DFT results

AlYCl6 in C2 was studied in rVV10 (remark: doubtful), where its m_h* (harmonic average over directions) equals 1.592 m₀.
Within DFT-PBEsol, PtTiSr2O6 in I4/m (remark: doubtful: two programs disagree under PBEsol) is found to have a m_h* (harmonic average over directions) of 1.808 m₀.
Mg2GeSiP4 in I-4 was studied in AK13, where its m_h* (harmonic average over directions) equals 0.504 m₀.
In2Na2SeTe3 in C2 was studied in optPBE-vdW, where its m_h* (harmonic average over directions) equals 0.428 m₀, its isotropic shear modulus μ (Hill approximation) equals 5.78 GPa, its isotropic Young's modulus in the Voigt–Reuss–Hill (VRH) scheme equals 15.90 GPa, its Poisson's ratio from the Hill-averaged bulk and shear moduli equals 0.374 and its speed of sound (longitudinal, polycrystalline) equals 2.647 km/s.
Within DFT-r2SCAN, InAlBaSe2Te2 in Ama2 is found to have a m_h* (harmonic average over directions) of 0.742 m₀, a highest Gamma-point phonon wavenumber of the calculated cell of 348.6 cm-1 and a mixing enthalpy with respect to Cccm BaAl2Se2Te2 and Cccm BaIn2Se2Te2 of 5.019 meV atom⁻¹.
Within DFT-PBEsol, InLiSSe in I2_12_12_1 is found to have a m_h* (harmonic average over directions) of 0.600 m₀, an isotropic shear modulus μ (Hill approximation) of 14.95 GPa, an isotropic Young's modulus in the Voigt–Reuss–Hill (VRH) scheme of 39.44 GPa, a Poisson's ratio from the Hill-averaged bulk and shear moduli of 0.319 and a speed of sound (longitudinal, polycrystalline) of 3.739 km/s.
Sr2SbCl in R-3m was studied in AM05, where its m_h* (harmonic average over directions) equals 0.469 m₀, its isotropic shear modulus μ (Hill approximation) equals 14.65 GPa, its isotropic Young's modulus in the Voigt–Reuss–Hill (VRH) scheme equals 37.14 GPa, its second-order elastic constant C11 equals 53.99 GPa and its second-order elastic constant C12 equals 22.11 GPa.
Within DFT-PBEsol, InKS2 in I-4m2 is found to have a m_h* (harmonic average over directions) of 1.131 m₀, an isotropic shear modulus μ (Hill approximation) of 14.94 GPa, an isotropic Young's modulus in the Voigt–Reuss–Hill (VRH) scheme of 39.15 GPa, a second-order elastic constant C11 of 83.83 GPa and a second-order elastic constant C12 of 5.64 GPa.
InGa5Al2P8 in R3m was studied in DFT (LDA), where its m_h* (harmonic average over directions) equals 0.315 m₀.
Within DFT-r2SCAN, SiGeS4 in P2_1 is found to have a m_h* (harmonic average over directions) of 1.552 m₀.
Within DFT-PBEsol, GeAlGaO4 in Cc is found to have a m_h* (harmonic average over directions) of 2.025 m₀, an isotropic shear modulus μ (Hill approximation) of 26.27 GPa, an isotropic Young's modulus in the Voigt–Reuss–Hill (VRH) scheme of 66.50 GPa, a highest Gamma-point phonon wavenumber of the calculated cell of 912.9 cm-1, a mixing enthalpy with respect to Ama2 GeGa2O4 and Ama2 GeAl2O4 of 3.493 meV atom⁻¹ and a Poisson's ratio from the Hill-averaged bulk and shear moduli of 0.266.
GaZn3ScO6 in R3m was studied in DFT-r2SCAN, where its m_h* (harmonic average over directions) equals 1.152 m₀.